Computed values

[RPBE] N at the asymmetric 35.4° grain boundary (1 -4 1)/(-11 -4 5) (Σ27) in L12 Al3Sc, lowest-energy structure located, 1.88 solutes per nm² (remark: not checked against measurements; the solute changed the boundary's structure; a lower structure may exist): avg. per-solute segregation energy (ref. ground-state site in bulk Al3Sc, negative = attractive) = -1.18 eV